SCAN+rVV10 predicts that a slab model of the (100) surface of Mg$_2$Ag$_2$In (slab thickness of about 8 Å, indexed in the ordered cell, Ag atoms nearest the surface replaced with Au) has a work function of 4.1 eV.
GGA-PBEsol gives the (1 0 0) face of tetragonal HfTi$_2$Ga$_2$ (P4/mbm) (film 14.4 angstroms in thickness) a work function of 4.0 eV.
DFT-LDA predicts that the (100) surface of CaRuP (P4/nmm) (12.1 Å film) has a work function of 3.3 eV.
r2SCAN-L predicts that the (1 0 1) face of tetragonal PdNi$_2$Al$_3$ (P4/mmm) (film 13.8 angstroms in thickness) has a work function of 4.4 eV.
r²SCAN predicts that an ultrathin sheet of PtSe$_4$ has a work function of 5.1 eV.
BLYP predicts that a slab model of the (11-20) surface of BaAg$_2$Al (slab thickness of about 11 Å, indexed in the ordered cell, Ag atoms nearest the surface replaced with Au) has a work function of 2.5 eV.
AM05 gives the (1 0 0) face of tetragonal CaMgGa$_3$ (I-4m2) (film 6.3 angstroms in thickness) (remark: doubtful: the cells may differ in a second way, such as a distortion that only some of them made, so their differences needn't come from the stated change) a work function of 3.4 eV.
HISS predicts that the (11-20) face of trigonal Co$_2$PtNiCu$_4$ (P3m1) (film 3.8 angstroms in thickness) has a work function of 4.4 eV.
r²SCAN predicts that the (1 0 1) face of tetragonal V$_3$Mo$_2$Pd (P4/mmm) (film 8.7 angstroms in thickness) has a work function of 3.5 eV.
r2SCAN+D3(BJ) gives the (0 1 0) face of orthorhombic Y$_6$Rh$_5$Pd (Cmmm) (film 21.5 angstroms in thickness) a work function of 3.5 eV.
r²SCAN gives the (1 1 0) face of tetragonal Ti$_5$Mn$_4$Cu (P4/mmm) (film 6.3 angstroms in thickness) (remark: doubtful) a work function of 4.4 eV.
optB86b-vdW predicts that the (1 1 0) face of CuAu-type LiBi (film 7.1 angstroms in thickness) (remark: doubtful) has a work function of 4.4 eV.